(100) GdZnAsO surface (No. 129), 7.9 Å film | HSE06 | largest spin moment on one atom: 6.852 μB